r²SCAN predicts that monoclinic SnIn2Mg8 in C2/m, monoclinic has a reflectance at 450 nm of 84 %, a reflectance at 550 nm of 83 %, a reflectance at 633 nm of 83 % and a reflectance at 650 nm of 83 %.

HSE predicts that orthorhombic CuBaO2Cl in Cmcm, orthorhombic has a theoretical Eg^dir of 3.33 eV and a theoretical Eg^SOC of 2.90 eV.

HSE gives orthorhombic AlBa3HO4 in Pnma, orthorhombic a theoretical E_gap of 5.31 eV.

r²SCAN predicts that orthorhombic Nb5As3 in Pnma, orthorhombic has an imaginary dielectric function ε2 (interband only) at 3 eV of 15 and an imaginary dielectric function ε2 (interband only) at 5 eV of 11.

r²SCAN predicts that monoclinic Ga4Zn2Sr3 in C2/m, monoclinic has a closest Ga–Ga contact distance of 2.47 angstrom, a closest Zn–Ga contact distance of 2.53 angstrom and a closest Sr–Ga contact distance of 3.38 angstrom.

r²SCAN predicts that orthorhombic MoVP2 in Pmc2_1, orthorhombic has a bulk resistivity times mean free path along the axis where the product is largest of 45.1 ×10⁻¹⁶ Ω m².

r²SCAN predicts that orthorhombic Pt3IrNi2 in Cmmm, orthorhombic has an average net Bader charge per Ni atom of 0.43 e, an average net Bader charge per Ir atom of 0.05 e and an average net Bader charge per Pt atom of -0.30 e.

r²SCAN gives rhombohedral In2Au9Sr in R-3m, rhombohedral a bulk resistivity times mean free path along the axis where the product is largest of 20.2 ×10⁻¹⁶ Ω m².

r²SCAN+U predicts that rhombohedral VRbCs2F6 in R-3m, rhombohedral has a μ0M of 0.12 T.

r²SCAN predicts that ScCoSi3 in I4mm has an EFG tensor eigenvalue Vzz for Sc of 1.33 ×10²¹ V/m², a (Vxx − Vyy)/Vzz at the Sc site of 0.00, an absolute value of eQV_zz/h at the scandium nucleus of 7.07 MHz, a highest-frequency Sc NQR line of 1.52 MHz, an EFG tensor eigenvalue Vzz for Co of -0.78 ×10²¹ V/m² and a (Vxx − Vyy)/Vzz at the Co site of 0.00.

HSE predicts that CaFe2O4-type Al2MgO4 has a theoretical E_gap of 7.14 eV.

HSE predicts that trigonal Y2CF2 in P-3m1, trigonal has a theoretical Eg^dir of 2.15 eV and a theoretical Eg^SOC of 1.95 eV.

r²SCAN+rVV10 predicts that Ba2MgAu3Sb4 in P-4m2 has a density of states at the Fermi energy of 0.13 per eV per atom.

r²SCAN predicts that the 193Ir Mössbauer spectrum of MnIr6In5 in Cmmm has a mean isomer shift δ with respect to metallic iridium of -1.55 mm/s.

r²SCAN gives Ba2Sr3Si4 in P21/c a 5p orbital population per Ba atom (occupied states) of 6.0, a normalized first moment of the occupied Ba 5p projected density of states about EF of -13.71 eV, a 3p orbital population per Si atom (occupied states) of 3.8 and a normalized first moment of the occupied Si 3p projected density of states about EF of -1.50 eV.

r²SCAN+rVV10 predicts that GeI2 in R-3m has an absolute value of eQV_zz/h at the iodine nucleus of 23.7 MHz and a highest-frequency I NQR line of 7.11 MHz.

r²SCAN gives Na3Cd2TcO6 in C2/m an EFG tensor eigenvalue Vzz for Cd of 5.66 ×10²¹ V/m², a (Vxx − Vyy)/Vzz at the Cd site of 0.47, an EFG tensor eigenvalue Vzz for Tc of -8.74 ×10²¹ V/m², a (Vxx − Vyy)/Vzz at the Tc site of 0.38, an absolute value of eQV_zz/h at the technetium nucleus of 27.3 MHz and a highest-frequency Tc NQR line of 4.49 MHz.

r²SCAN predicts that Ca2Ni3RhSi4 in P-4m2 has a plasma frequency of 4.35 eV, a Fermi-surface rms average of vF of 5.44 ×10⁵ m/s, a ρ0 × λ of 14.5 ×10⁻¹⁶ Ω m², a minimum plasma frequency of 2.71 eV, a maximum Drude plasma frequency of 4.98 eV and a ρλ along the most favorable axis of 11.0 ×10⁻¹⁶ Ω m².

r²SCAN gives tetragonal AuPd3Ti2 in P4mm, tetragonal an imaginary dielectric function ε2 (interband only) at 0.5 eV of 37, an imaginary dielectric function ε2 (interband only) at 0.75 eV of 18, an imaginary dielectric function ε2 (interband only) at 1 eV of 15, an imaginary dielectric function ε2 (interband only) at 1.25 eV of 15, an imaginary dielectric function ε2 (interband only) at 1.5 eV of 14 and an imaginary dielectric function ε2 (interband only) at 2 eV of 21.

r²SCAN predicts that cubic SnMo3N in Pm-3m, cubic has an ε1 at 633 nm of -9.2 and an absorptive part ε2 of the complex permittivity for 633 nm light of 35.

r²SCAN+rVV10 gives rhombohedral SnCrS3 in R-3, rhombohedral a mean Cr Bader volume of 9.7 Å^3, a mean Sn Bader volume of 19.4 Å^3 and a mean S Bader volume of 25.2 Å^3.

r²SCAN gives Ca4Zn2In in R-3m an average net Bader charge per Ca atom of 1.24 e, an average net Bader charge per Zn atom of -1.71 e and an average net Bader charge per In atom of -1.53 e.

r²SCAN predicts that tetragonal SnNi6S2 in I4mm, tetragonal has a total magnetic moment per atom of 0.03 μB per atom.

r²SCAN predicts that monoclinic Sn6Rh2Ni in P2_1/c, monoclinic has a closest Ni–Sn contact distance of 2.53 angstrom and a closest Rh–Sn contact distance of 2.64 angstrom.